Simulation summary

[rev-vdW-DF2] interstitial S in the Pt(111) subsurface, S in its lowest-energy position at 2.15–4.3 Å depth, 2.1 atoms nm⁻² (remark: in this small cell a structure with slid planes lies lower): vibrational frequency of S in the fixed host (lowest of three modes) = 344 cm⁻¹, vibrational frequency of S in the fixed host (middle of three modes) = 344 cm⁻¹, vibrational frequency of S in the fixed host (highest of three modes) = 404 cm⁻¹
[rev-vdW-DF2] transition state for S penetration into the Al-terminated Al₃Ti(110) surface, 1.4 S·nm⁻², surface ⇄ 2.15–5 Å subsurface, most stable sites (remark: the saddle leads to a state with a displaced host atom): vibrational frequency of S in the fixed host (lower of two modes across the path) = 257 cm⁻¹, vibrational frequency of S in the fixed host (higher of two modes across the path) = 371 cm⁻¹
[r2SCAN] an extra S atom in amorphous MoN, in one cell, at the most stable site, with nearby atoms Mo 2.32, Mo 2.41, Mo 2.53, Mo 2.58, N 2.63, N 2.64 Å away (remark: a most stable site has a host atom moved to another place, and a lower one may have been missed; a learned potential made the glass): vibrational frequency of S in the fixed host (lowest of three modes) = 248 cm⁻¹, vibrational frequency of S in the fixed host (middle of three modes) = 339 cm⁻¹, vibrational frequency of S in the fixed host (highest of three modes) = 410 cm⁻¹